1. Y2Si2O7 with an amorphous structure, one Kr atom, solute at rest in its lowest-energy site in one amorphous cell, centred 2.43 Å from the nearest atom of the solute-free host, minimum solute–host separation r(Kr–O) = 2.86 Å: r2SCAN+rVV10 (remark: a learned potential made the glass; bonds of the glass change) net charge on the Kr atom by Bader partitioning 0.00 e, maximum displacement d_max of any glass atom 0.49 angstrom, distortion energy of the glass matrix 0.31 eV